At the GGA-PBE level, cubic V6AlP (Pm-3) shows an E_form of -0.4 eV atom⁻¹.

At the r²SCAN level, α-Hg2MoO4 (C2/c) shows a mean atomic volume of 16 A^3/atom.